Computed values

compound  symmetry  system  method  remark  result
magnesium manganese(III) oxide  I4_1/amd  -  r2SCAN+U  -  mean phonon frequency (Mg) 338 cm-1; mean phonon frequency (Mn) 280 cm-1; mean phonon frequency (O) 448 cm-1
HfZr2Pt4Sb4  I-42m  electrons  HSE06 + SOC  -  Seebeck coefficient at 300 K (doping 1e+18 per cm³) -362 μV/K; Seebeck coefficient at 300 K (doping 1e+19 per cm³) -176 μV/K; Seebeck coefficient at 300 K (doping 1e+20 per cm³) -64 μV/K; Seebeck coefficient at 300 K (doping 1e+21 per cm³) -50 μV/K
Sn2CaS3  P-3m1  -  r²SCAN  has imaginary modes; without LO-TO splitting  highest zone-center phonon frequency 259 cm⁻¹
V2SiO5  Fddd  -  PBEsol+U  -  static dielectric constant 10